According to r²SCAN+rVV10, monoclinic Sn<sub>6</sub>AsSe<sub>3</sub>S<sub>2</sub> (C2/m) has a Sn 5s contribution to N(E<sub>F</sub>) in states per eV per Sn atom of 0.14, a Sn 5p contribution to N(E<sub>F</sub>) in states per eV per Sn atom of 0.14, an As 4s contribution to N(E<sub>F</sub>) in states per eV per As atom of 0.022, an As 4p contribution to N(E<sub>F</sub>) in states per eV per As atom of 0.44, a Se 4p contribution to N(E<sub>F</sub>) in states per eV per Se atom of 0.24 and a S 3p contribution to N(E<sub>F</sub>) in states per eV per S atom of 0.17.

According to r²SCAN+rVV10, monoclinic Ag<sub>2</sub>CrV<sub>2</sub>Te<sub>6</sub> (C2/m) has a N(E<sub>F</sub>) with SOC of 0.33 per eV per atom.

At the r2SCAN meta-GGA level, La2MgHfO6 (P21/c) shows an energy spacing of the two uppermost valence bands of 0.00 eV.

According to r2SCAN meta-GGA, AlN (P42/mnm) has an electron DOS effective mass of 0.35 m0, an effective conduction band density of states (300 K) of 5.2e+18 cm^-3, an energy difference between the first and second conduction bands of 2.25 eV, a hole effective mass m<sub>p</sub>* of 1.5 m0, a hole DOS mass m<sub>dh</sub> of 3.3 m0 and a N<sub>V</sub> (300 K) of 1.5e+20 cm^-3.

At the r²SCAN+rVV10 level, trigonal LiSrScCl<sub>6</sub> (P-31c) shows a valence-band hole effective mass within the ab plane of 16 m0 and a m*<sub>h</sub>,∥c of 2.2 m0.

According to r2SCAN meta-GGA, hexagonal ZrFeP (P-62m) has an electric field gradient V<sub>zz</sub> at Zr of 2.68 ×10²¹ V/m², a (V<sub>xx</sub> − V<sub>yy</sub>)/V<sub>zz</sub> at the Zr site of 0.49, a Zr quadrupolar coupling constant C<sub>Q</sub> (absolute value) of 11.4 MHz, a Zr NQR frequency ν<sub>NQR</sub> (highest line) of 3.28 MHz, an electric field gradient V<sub>zz</sub> at Fe of -1.26 ×10²¹ V/m² and a (V<sub>xx</sub> − V<sub>yy</sub>)/V<sub>zz</sub> at the Fe site of 0.85.

According to r²SCAN+rVV10, tetragonal CsNa<sub>2</sub>VSe<sub>4</sub> (I-42m) has an energy above the ground-state hull of 40 meV per atom, an atomisation energy per atom of 3.47 eV/atom and a mass density of 3.65 g/cm^3.

At the r2SCAN meta-GGA level, hexagonal TaCoAs (P-62m) shows a volume of 14 Å³/atom.

At the r²SCAN+rVV10 shifted to the HSE06 gap level, hexagonal HgP<sub>2</sub> (P6<sub>3</sub>/mmc) shows a refractive index extrapolated to infinite wavelength of 4.43, a high-frequency dielectric constant ε<sub>∞</sub> of 19.6, a n(589 nm) of 3.54, a zero-frequency electronic birefringence Δn(0) of 0.727, a birefringence Δn at 589 nm of 0.159 and an absorption threshold for vertical transitions at α = 1 μm⁻¹ of 0.63 eV.

According to r²SCAN+rVV10, monoclinic IrPtBi<sub>4</sub> (P2/m) has a 450 nm reflectance of 61 %, a 550 nm reflectance of 62 %, a 633 nm reflectance of 60 % and a 650 nm reflectance of 61 %.

According to r²SCAN+U, rhombohedral Li<sub>2</sub>AgVCl<sub>6</sub> (R3) has an electron DOS effective mass of 3.5 m0, an effective conduction band density of states (300 K) of 1.7e+20 cm^-3, a splitting between the lowest CB and the next like-spin CB of 1.47 eV, an energy of the opposite-spin conduction band minimum above the CBM of 1.26 eV, a hole effective mass m<sub>p</sub>* of 6.3 m0 and a hole DOS mass m<sub>dh</sub> of 9.7 m0.

According to r2SCAN meta-GGA, tetragonal Ca<sub>2</sub>Cu<sub>3</sub>InGa<sub>4</sub> (P-4m2) has an average Ca Bader charge of 1.40 e, an average Cu Bader charge of -0.54 e, an average In Bader charge of -0.07 e and an average Ga Bader charge of -0.28 e.

At the r2SCAN meta-GGA level, monoclinic Sr<sub>2</sub>Ru<sub>2</sub>Si<sub>2</sub>C (C2/m) shows a color coordinate L* of 71, an a* value of 0.00, a b* coordinate in CIELAB colour space of 1 and a C* value in CIELAB color space of 1.

At the r2SCAN meta-GGA level, tetragonal ErMo<sub>2</sub>Al<sub>4</sub> (I4/mmm) shows a worst-axis resistivity scaling figure of merit ρ<sub>0</sub> × λ of 23.7 ×10⁻¹⁶ Ω m².

According to r2SCAN meta-GGA, Sr4Ca3Rh2 (C2/m) has an average Bader volume per Sr atom of 34.0 Å3, an average Bader volume per Ca atom of 28.7 Å3 and an average Bader volume per Rh atom of 53.3 Å3.

According to r2SCAN meta-GGA, orthorhombic SrLaAg<sub>2</sub> (Amm2) has an interband imaginary permittivity ε″ at 0.5 eV of 80, an interband imaginary permittivity ε″ at 0.75 eV of 55, an interband imaginary permittivity ε″ at 1 eV of 31, an interband imaginary permittivity ε″ at 1.25 eV of 20, an interband imaginary permittivity ε″ at 1.5 eV of 11 and an interband imaginary permittivity ε″ at 2 eV of 8.6.

At the r2SCAN meta-GGA level, NaCl-type AmS shows an americium site moment of 6.38 μB and a sulfur site moment of -0.07 μB.

According to r²SCAN+U+rVV10, rhombohedral Cs<sub>3</sub>NaMnCl<sub>6</sub> (R-3c) has a calculated band gap E<sub>g</sub> of 4.7 eV.

According to r2SCAN meta-GGA, tetragonal NbCo<sub>5</sub>Ga<sub>4</sub> (P4/mmm) has a net spin moment of 0.0 μ_B/atom.

At the HSE06 hybrid DFT level, trigonal AcFeTcO<sub>6</sub> (P312) shows a calculated band gap E<sub>g</sub> of 1.4 eV.

At the r²SCAN+rVV10 shifted to the HSE06 gap level, KCeMnTe3 (Cmcm) shows a RI at 589 nm (along a) of 2.58, a b-axis refractive index at 589 nm of 2.38 and a refractive index for 589 nm light polarised parallel to the c-axis of 2.58.

According to r2SCAN meta-GGA, monoclinic Y<sub>6</sub>P<sub>3</sub>Se<sub>2</sub>S (C2/m) has a nearest-neighbour Y–P distance of 2.76 Å, a nearest-neighbour Y–S distance of 2.88 Å and a nearest-neighbour Y–Se distance of 2.92 Å.

At the r2SCAN meta-GGA level, rhombohedral AgVO<sub>3</sub> (R-3) shows an energy spacing of the two uppermost valence bands of 0.00 eV.

At the HSE06 hybrid DFT level, monoclinic AuH<sub>3</sub>SBr<sub>3</sub> (Pc) shows a calculated energy gap including spin-orbit interaction of 0.00 eV.